First-principles data

Calculations on Ta3Mo (space group C2/m) with PBEsol+DMFT yield a largest lasting moment of a d shell in the paramagnet of 0.037 μB, a largest instantaneous moment of a d shell of 1.722 μB and a mass enhancement of the quasiparticles of 1.020. With PBEsol+DMFT, we obtain for Na$_\text{Fe}$ in FeSi$_{2}$ (space group P4/mmm) (25% Na-doped) a largest lasting moment of a d shell in the paramagnet of 0.698 μB and a largest instantaneous moment of a d shell of 1.661 μB. With PBEsol+DMFT, we obtain for the Fe$_{3}$CoNi(11$\bar{2}$0) surface (space group R3m) (3.7 Å thin film) (remark: not the ground state) a largest lasting moment of a d shell in the paramagnet of 2.634 μB and a largest instantaneous moment of a d shell of 2.824 μB. With PBEsol+DMFT, we obtain for Pb$_\text{Al}$ (8-fold site) in Rh$_{3}$CoAl$_{4}$ (space group P4/mmm) (sublattice concentration 1/16) a largest lasting moment of a d shell in the paramagnet of 0.321 μB and a largest instantaneous moment of a d shell of 1.364 μB. Calculations on Br$_\text{I}$ in ordered CrSeCl$_{0.5}$I$_{0.5}$ (space group Pmm2) (sublattice concentration 1/4) with PBEsol+DMFT yield a largest lasting moment of a d shell in the paramagnet of 3.264 μB and a largest instantaneous moment of a d shell of 3.465 μB. With PBEsol+DMFT, we obtain for Sn$_\text{V}$ in Ca$_{3}$VN$_{3}$ (space group Cmcm) (sublattice concentration 1/4) a largest lasting moment of a d shell in the paramagnet of 0.264 μB and a largest instantaneous moment of a d shell of 1.579 μB. With PBEsol+DMFT, we obtain for a (100)-oriented film of Ni$_{2}$Si (t ≈ 8 Å, outermost Ni atoms replaced with Co) a largest lasting moment of a d shell in the paramagnet of 0.608 μB, a largest instantaneous moment of a d shell of 1.469 μB and a mass enhancement of the quasiparticles of 1.795. With PBEsol+DMFT, we obtain for ScNiNO (space group Pmmm) a largest lasting moment of a d shell in the paramagnet of 1.847 μB and a largest instantaneous moment of a d shell of 1.897 μB. With PBEsol+DMFT, we obtain for CoNi$_{2}$Sn$_{4}$ (space group C2/m) a largest lasting moment of a d shell in the paramagnet of 0.171 μB, a largest instantaneous moment of a d shell of 1.347 μB and a mass enhancement of the quasiparticles of 1.250. Calculations on the CaNiSi$_{2}$(001) surface (space group Cmcm) (5.8 Å thin film) with PBEsol+DMFT yield a largest lasting moment of a d shell in the paramagnet of 0.063 μB, a largest instantaneous moment of a d shell of 0.983 μB and a mass enhancement of the quasiparticles of 1.075. With PBEsol+DMFT, we obtain for Cu$_{2}$Cr$_{3}$TaS$_{8}$ (space group P2/m) (remark: not the ground state) a largest lasting moment of a d shell in the paramagnet of 3.052 μB and a largest instantaneous moment of a d shell of 3.297 μB. Calculations on LaCo$_{2}$AsN (space group Cmcm) with PBEsol+DMFT yield a largest lasting moment of a d shell in the paramagnet of 0.516 μB, a largest instantaneous moment of a d shell of 1.556 μB and a mass enhancement of the quasiparticles of 1.752. With PBEsol+DMFT, we obtain for a neutral S vacancy (site 4 of 7) in W3VS7Te (space group P3m1) (36-atom cell) a largest lasting moment of a d shell in the paramagnet of 0.678 μB and a largest instantaneous moment of a d shell of 1.923 μB. With PBEsol+DMFT, we obtain for RhAgP$_{2}$O$_{8}$ (space group C2/m) a largest lasting moment of a d shell in the paramagnet of 0.044 μB and a largest instantaneous moment of a d shell of 1.092 μB. Calculations on K$_{2}$PdS$_{2}$ (space group Immm) with PBEsol+DMFT yield a largest lasting moment of a d shell in the paramagnet of 0.000 μB and a largest instantaneous moment of a d shell of 0.788 μB. Calculations on NbB$_{4}$ (space group C2/m) with PBEsol+DMFT yield a largest lasting moment of a d shell in the paramagnet of 0.074 μB, a largest instantaneous moment of a d shell of 1.686 μB and a mass enhancement of the quasiparticles of 1.071. Calculations on the ScPd$_{2}$In$_{2}$(0001) surface (space group P$\bar{3}$m1) (16.4 Å thin film) with PBEsol+DMFT yield a largest lasting moment of a d shell in the paramagnet of 0.012 μB, a largest instantaneous moment of a d shell of 0.723 μB and a mass enhancement of the quasiparticles of 1.003. With PBEsol+DMFT, we obtain for the Ru$_{2}$PtCuAl$_{2}$(110) surface (space group P4/mmm) (4.3 Å thin film) a largest lasting moment of a d shell in the paramagnet of 0.267 μB, a largest instantaneous moment of a d shell of 1.562 μB and a mass enhancement of the quasiparticles of 1.260. With PBEsol+DMFT, we obtain for the TiVAs(100) surface (space group P4/nmm) (10.6 Å thin film) a largest lasting moment of a d shell in the paramagnet of 0.645 μB, a largest instantaneous moment of a d shell of 2.063 μB and a mass enhancement of the quasiparticles of 1.317. Calculations on Fe substituting for Ga in Nb2GaC MAX phase (space group P63/mmc) (12.5% Fe) with PBEsol+DMFT yield a largest lasting moment of a d shell in the paramagnet of 2.162 μB and a largest instantaneous moment of a d shell of 2.536 μB. Calculations on Ta$_{4}$NbVN$_{6}$ (space group P$\bar{6}$) with PBEsol+DMFT yield a largest lasting moment of a d shell in the paramagnet of 0.140 μB and a largest instantaneous moment of a d shell of 1.691 μB. Calculations on Au$_\text{Al}$ in γ′-Ni$_{3}$Al (space group Pm$\bar{3}$m) (sublattice concentration 1/8) with PBEsol+DMFT yield a largest lasting moment of a d shell in the paramagnet of 0.171 μB and a largest instantaneous moment of a d shell of 1.004 μB. Calculations on the BaNiSb(001) surface (space group P2$_{1}$3) (3.4 Å thin film) with PBEsol+DMFT yield a largest lasting moment of a d shell in the paramagnet of 0.803 μB and a largest instantaneous moment of a d shell of 1.003 μB. With PBEsol+DMFT, we obtain for Li$_\text{Ga}$ in VCrFeGa (space group F$\bar{4}$3m) (sublattice concentration 1/8) a largest lasting moment of a d shell in the paramagnet of 2.068 μB and a largest instantaneous moment of a d shell of 2.754 μB. Calculations on Ni$_{7}$Al (space group Fm$\bar{3}$m) with PBEsol+DMFT yield a largest lasting moment of a d shell in the paramagnet of 0.224 μB and a largest instantaneous moment of a d shell of 1.036 μB. Calculations on Se$_\text{O}$ (site 1 of 2) in jimboite (Mn$_{3}$B$_{2}$O$_{6}$) (sublattice concentration 1/24) with PBEsol+DMFT (remark: not the ground state) yield a largest lasting moment of a d shell in the paramagnet of 4.887 μB and a largest instantaneous moment of a d shell of 4.898 μB. Calculations on the MnFe$_{6}$Al$_{5}$(010) surface (space group Cmmm) (12.0 Å thin film) with PBEsol+DMFT yield a largest lasting moment of a d shell in the paramagnet of 2.201 μB and a largest instantaneous moment of a d shell of 2.739 μB. With PBEsol+DMFT, we obtain for the (100) surface of Mn4GaAl (space group Cmmm) (5.8 Å film) (remark: doubtful: the result may owe much to the strain of another method's geometry) a largest lasting moment of a d shell in the paramagnet of 3.311 μB and a largest instantaneous moment of a d shell of 3.512 μB. With PBEsol+DMFT, we obtain for the (100) surface of Fe2Pd8Sb (space group C2/m) (13.3 Å film) a largest lasting moment of a d shell in the paramagnet of 3.065 μB and a largest instantaneous moment of a d shell of 3.139 μB. With PBEsol+DMFT, we obtain for Ti$_\text{Au}$ (next to 9 Au and 3 Sn) in Au$_{5}$Sn (space group R32) (sublattice concentration 1/20) a largest lasting moment of a d shell in the paramagnet of 0.533 μB and a largest instantaneous moment of a d shell of 1.762 μB. With PBEsol+DMFT, we obtain for ScRhAu$_{2}$ (space group I4/mmm) a largest lasting moment of a d shell in the paramagnet of 0.052 μB, a largest instantaneous moment of a d shell of 1.133 μB and a mass enhancement of the quasiparticles of 1.065. With PBEsol+DMFT, we obtain for Rb$_{2}$LiFeF$_{6}$ (space group Fm$\bar{3}$m) a largest lasting moment of a d shell in the paramagnet of 4.807 μB and a largest instantaneous moment of a d shell of 4.825 μB.